Simulation summary

Crystal & Space group & System & Method & Computed band gap [eV] & lab value \\
\hline
molybdenum copper silicide MoCuSi$_2$ & #71 & - & r2SCAN meta-GGA & 0.00 & - \\
tungsten germanide W$_5$Ge$_3$ & #140 & spin-restricted & r2SCAN meta-GGA & 0.00 & - \\
calcium magnesium manganese nitride CaMgMnN$_2$ & #164 & - & HSE06 hybrid DFT & 1.59 & - \\
LiNbO3-type lithium tantalate & - & - & HSE06 hybrid DFT & 5.43 & band gap = 4.7 eV \\